When Ni₅Al₄Si (P4/mmm) is calculated with optB88-vdW, the electronic DOS in a window of about ±0.2 eV centered on the Fermi energy is 0.386 states/eV per atom. We ran r²SCAN+rVV10 on Ti₄MoS₅Se₅ (P3m1) and found that its theoretical density is 4.604 g/cc, its mean NN distance is 2.468 Å, its length of lattice vector a is 3.433 Å, its c lattice constant is 29.78 Å and its average of the 6 shortest interatomic distances from the Mo site is 2.504 Å. When ordered Ta₁.₅Nb₀.₅TiC₃ (P3m1) is calculated with TPSS, the electronic DOS in a window of about ±0.4 eV centered on the Fermi energy is 0.315 states/eV per atom. We ran optB88-vdW on Hf₃Te₂ (I4/mmm) (+1.5% biaxial strain in the (001) plane) and found that its average volume per atom is 25.7 Å³/atom. When Ag₂LiRhH₆ (Fm3̄m) is calculated with LDA, the average volume per atom is 8.1 Å³/atom. When ordered HgS₀.₆Se₀.₄ (R3m) is calculated with r2SCAN, the minimum optical phonon frequency ω_min at the Γ point (imaginary modes negative) is 16.89 1/cm. When K2MgGeSe2S2 (C2) is calculated with r2SCAN, the average volume per atom is 25.6 Å³/atom. We ran PBEsol on hexacelsian (BaAl₂Si₂O₈) (P3̄) and found that its computed band gap is 4.97 eV. When monoclinic HfO2 (P21/c) (+2% biaxial strain in the (010) plane, other dimensions held) is calculated with r2SCAN, the computed band gap is 4.63 eV. In the lab, unstrained HfO2 (monoclinic, P21/c) shows a band gap of 6.0 eV (approximate). When Zr₇Au (P4/mmm) is calculated with LAK, the electronic DOS in a window of about ±0.2 eV centered on the Fermi energy is 1.246 states/eV per atom. When Mn2As (P4/nmm) (+3% uniaxial strain along [100], other dimensions held) is calculated with r2SCAN, the electronic DOS in a window of about ±0.2 eV centered on the Fermi energy is 0.538 states/eV per atom, the spin polarization near the Fermi level is -18.74 % and the maximum local spin moment is 4.063 Bohr magnetons. In the lab, unstrained Mn2As (tetragonal, P4/nmm) shows an ordered moment of 3.5 μB (for Mn, 290 K, Mn II site). We ran PBEsol on Ba₃TiS₄O (R3m) and found that its average volume per atom is 28.3 Å³/atom. When MgMoN2 (P63/mmc) (-4.5% biaxial strain in the (10-10) plane) is calculated with optB88-vdW, the elastic strain energy is 78.74 meV atom⁻¹ and the mean in-plane stress (negative in compression) is -30.51 GPa. When AgCuAsO4 (I-4) (+4.5% shear strain between [100] and [001]) is calculated with SevenNet-0 (machine-learned potential), the minimum optical phonon frequency ω_min at the Γ point (imaginary modes negative) is 20.67 1/cm. We ran r2SCAN on Ba2SnOS3 (Immm) and found that its formation energy per atom is -1.86 eV/atom. We ran PBEsol on ordered Ge₀.₂₅Si₀.₇₅O₂ (Cmmm) and found that its minimum optical phonon frequency ω_min at the Γ point (imaginary modes negative) is 198.6 1/cm, its average lattice thermal conductivity at 300 K is 44.25 W/m·K and its isotopically pure lattice thermal conductivity κ_pure at 300 K, averaged over x, y and z is 45.99 W/m·K.